First-principles data

| Compound | Space group | System | Theory | Remark | Result |
|---|---|---|---|---|---|
| KYS2 | R-3m, no. 166 | +2% biaxial strain in the (11-20) plane | r2SCAN+D3(BJ)-ATM | - | ε(0) 11 |
| MoRu | P-6m2 | - | DFT-PBEsol | - | ab-plane ρ × λ 5.377 10⁻¹⁶ Ω m²; product of resistivity and electron mean free path along the c direction 7.195 10⁻¹⁶ Ω m² |
| LiPbIrH6 | F-43m, no. 216 | - | DFT-r2SCAN | - | lowest optical-branch frequency at the BZ center (negative for an imaginary mode) 28.97 1/cm |
| Na2ScInI6 | R3, no. 146 | - | B3PW91 | - | computed electronic band gap 3.0 eV |
| BaVPO6 | P312 | - | DFT-r2SCAN | - | harmonic average of the effective mass of holes over crystal directions 1.391 m0 |
| AlP3 | R-3m, no. 166 | - | optB88-vdW | - | mean density of states in a window of roughly ±0.2 eV centred on EF 0.084 states/eV per atom |
| LaAgZnGa2 | I-4m2 | - | DFT-HSE06 | without LO-TO splitting | highest Γ-point phonon frequency 221 1/cm |
| GaAlP2 | P-4m2, no. 115 | - | DFT-r2SCAN | - | volume 20 Å³ per atom |